Task: estimate the DFT (r2SCAN) result for Ga2LiO6Sb (Pmn21).
Answer: maximum eigenvalue of the hole effective-mass tensor 11.71 m_e, energy separation between the highest and second-highest valence bands at the VBM k-point 0.24 eV, closest approach in energy of the next band to the lowest conduction band in the vicinity of the CBM 2.43 eV, smallest separation ΔE_min to the next band for near-edge hole states 0.08 eV, absolute CBM offset between spin channels 0.00 eV and magnitude of the exchange splitting of the valence band edge 0.00 eV